Simulation summary

We ran r²SCAN on La2CuAgPt4Zn4 (space group P2/m) and found that its mean Ag–neighbor distance (8 nearest neighbors) is 2.711 Å and its mean Cu–neighbor distance (8 nearest neighbors) is 2.620 Å.

We ran r²SCAN on AgAuSn8 (space group C222) and found that its mean Ag–neighbor distance (8 nearest neighbors) is 2.910 Å.